With LAK with a full core hole on r²SCAN geometries, we obtain for an O atom (of a hydroxyl; neighbours Zn at 2.02 Å (which has 4 O), Zn at 2.12 Å (4 O), In at 2.15 Å (5 O); H at 0.978 Å; 0.98 Å from the defect) at interstitial H (charge +1; as a hydroxyl; nearest metals Zn at 2.3 Å, Zn at 2.4 Å, In at 2.6 Å, Zn at 2.7 Å and Ga at 2.9 Å) in low-density a-InGaZnO4 model with ρ = 4.75 g·cm⁻³ (1 eV broadening, energies calibrated against the measured ZnO peak) (remark: not checked against measurements; a learned potential made the glass) a X-ray absorption cross-section σ at O K-edge peak 1 of 2 of 1.46 Mb and a X-ray absorption cross-section σ at the 2nd of 2 O K-edge peaks of 1.06 Mb.